Formula; Space group; System; Method; Remark; Result
trigonal LaLi₃PAs; P3m1, no. 156; -; SevenNet-0 (machine-learned potential); -; K0 58 GPa
BaSrSbCl; P4/mmm; -; GGA-PBEsol; -; K0 31 GPa
trigonal Ge₅Si; P3m1, no. 156; (0001) plane strained biaxially by -2%; HSE06; -; calculated direct band gap 1.161 eV
monoclinic V₃Er₂Li₇; P2/m, no. 10; -; GGA-PBE; -; mean atomic volume 19.8 Å³/atom
tetragonal GaInCu₂Se₄; I4̄, no. 82; -; HSE06; -; calculated energy band gap 1.08 eV
hexagonal VTaC₂; P6̄, no. 174; -; r²SCAN; -; mean atomic volume 10.7 Å³/atom
Ga3PAs2; P3m1; +0.5% biaxial strain in the (0001) plane; GGA-PBE; -; "a-axis lattice constant 4.025 Å; c lattice constant 9.790 Å; density ρ 4.714 g/cm³; average nearest-neighbour interatomic distance 2.439 Å; minimum first-shell distance around P 2.389 Å; longest center-to-vertex distance in the P coordination polyhedron 2.441 Å"
monoclinic AgNa₃H₄O₄; Cm, no. 8; uniaxial strain ε = -2.25% along [010]; GGA-PBEsol; -; mean atomic volume 10.3 Å³/atom
V6FePt; Pm-3; -; GGA-PBEsol; -; mean atomic volume 12.8 Å³/atom
rhombohedral Ge₉Si; R3m, no. 160; (0001) plane strained biaxially by -0.5%; r²SCAN; -; mean atomic volume 22.4 Å³/atom
orthorhombic Co₃MgO₄; Pmm2, no. 25; P = 10 GPa; SevenNet-0 (machine-learned potential); doubtful: it relaxed to a cell whose proportions differ from the given one's by over 8%; mean atomic volume 11.4 Å³/atom
cubic perovskite CaRbCl₃; -; -; LDA; -; calculated energy band gap 4.82 eV